Computed values

| formula | symmetry | system | theory | remark | result |
|---|---|---|---|---|---|
| GaAlN2 | P3m1 | - | DFT (r2SCAN) | signs depend on the cell's orientation | linear electrooptic coefficient r33 (ionic term) 1.31 pm/V; linear electrooptic coefficient r13 (ionic term) -0.63 pm/V; linear electrooptic coefficient r51 (ionic term) -0.45 pm/V; linear electrooptic coefficient r22 (ionic term) -0.03 pm/V |
| CaTi2O5 | Pbam | electrons | HSE06 with spin–orbit coupling | - | Seebeck coefficient α for a doping density of 1e+18/cm³ at 300 K -653 uV/K; Seebeck coefficient α for a doping density of 1e+19/cm³ at 300 K -456 uV/K; Seebeck coefficient α for a doping density of 1e+20/cm³ at 300 K -268 uV/K; Seebeck coefficient α for a doping density of 1e+21/cm³ at 300 K -114 uV/K |